Simulation summary

polar dissociation of an isolated WOS2 molecule to WOS⁺ and S⁻ by electron impact; r2SCAN-D4//ωB97X-D3(BJ) (remark: not checked against measurements); thermochemical threshold energy at 0 K 10.99 eV
polar dissociation of an isolated RuH2(CO) molecule to RuH(CO)⁺ and H⁻ by electron impact; B2GP-PLYP-D3(BJ)//ωB97X-D3(BJ) (remark: not checked against measurements); thermochemical threshold energy at 0 K 10.52 eV
the gas-phase dissociative electron attachment e⁻ + InOCl → InCl + O⁻; CCSD(T)//ωB97X-D3(BJ) (remark: not checked against measurements); thermochemical threshold energy at 0 K 0.84 eV
gas-phase DEA reaction IrO2H2 + e⁻ → IrO2H + H⁻; CCSD(T)//ωB97X-D3(BJ) (remark: not checked against measurements; some of this molecule's thresholds have a large triples correction); thermochemical threshold energy at 0 K 0.95 eV
gas-phase dissociative ionization e⁻ + GaMe2(SiMe3) → GaMe(SiMe3) + CH3⁺ + 2 e⁻; ωB97M-V//ωB97X-D3(BJ) (remark: not checked against measurements); thermochemical threshold energy at 0 K 12.86 eV
neutral loss of OH on electron ionization of gaseous RhO(OH)2 (products: RhO(OH)⁺ + OH + 2 e⁻); CCSD(T)//ωB97X-D3(BJ) (remark: not checked against measurements; some of this molecule's thresholds have a large triples correction; spin-contaminated); thermochemical threshold energy at 0 K 12.48 eV
dissociation of gas-phase GaCl(OH2) on electron capture into neutral Cl and a loose fragment complex of overall formula Ga(OH2)⁻; r2SCAN-D4//ωB97X-D3(BJ) (remark: not checked against measurements); thermochemical threshold energy at 0 K 4.30 eV
gas-phase dissociative ionization e⁻ + GaCl(OEt) → GaCl + OEt⁺ (rearranged) + 2 e⁻; PBE0-D3(BJ)//ωB97X-D3(BJ) (remark: not checked against measurements); thermochemical threshold energy at 0 K 7.79 eV
the gas-phase dissociative electron attachment e⁻ + VO(OH)3 → VO(OH)2 + OH⁻; PBE0-D3(BJ)//ωB97X-D3(BJ) (remark: not checked against measurements); thermochemical threshold energy at 0 K 2.33 eV
the gas-phase dissociative electron attachment e⁻ + Al(acac)3 → Al(acac)2 + acac⁻, acac: acetylacetonato; PBE0-D3(BJ)//ωB97X-D3(BJ) (remark: not checked against measurements); thermochemical threshold energy at 0 K 1.61 eV
gas-phase EI fragmentation SnO(OH)2 + e⁻ → [Sn(OH)2]⁺ + O + 2e⁻; PBE0-D3(BJ)//ωB97X-D3(BJ) (remark: not checked against measurements); thermochemical threshold energy at 0 K 11.64 eV
dissociative ionization of gaseous MoBr(CO) by electron impact to give MoBr + CO⁺ + 2 e⁻; B2GP-PLYP-D3(BJ)//ωB97X-D3(BJ) (remark: not checked against measurements); thermochemical threshold energy at 0 K 15.47 eV
the gas-phase dissociative ionization e⁻ + HfClBr3 → HfClBr2⁺ + Br + 2 e⁻; r2SCAN-D4//ωB97X-D3(BJ) (remark: not checked against measurements); thermochemical threshold energy at 0 K 12.21 eV
gas-phase dissociative electron attachment e⁻ + WO2(OiPr)2 → WO(OiPr)2⁻ + O; PBE0-D3(BJ)//ωB97X-D3(BJ) (remark: not checked against measurements); thermochemical threshold energy at 0 K 6.49 eV
gas-phase dissociative electron attachment e⁻ + In(MeCp) → In⁻ + MeCp; B2GP-PLYP-D3(BJ)//ωB97X-D3(BJ) (remark: not checked against measurements; an atom's spin-orbit lowering may be too small); thermochemical threshold energy at 0 K 3.00 eV
gas-phase dissociative ionization e⁻ + GeH2Me2 → GeHMe2 + H⁺ + 2 e⁻; r2SCAN-D4//ωB97X-D3(BJ) (remark: not checked against measurements); thermochemical threshold energy at 0 K 17.10 eV